Computed values

## gaseous dimanganese decacarbonyl (Mn2(CO)10), Mn atom (bonded to 5 C and Mn; one of 2 alike), isolated molecule
r2SCAN ΔSCF on r2SCAN+rVV10 geometries results
remark: its lab check passed, but lacked some of these elements; its calibration, in a metal, may not carry over; less sure for a transition metal in a compound
Mn 2p3/2 core-electron binding energy (CEBE) relative to vacuum after calibration to a single measured line: 646.85 eV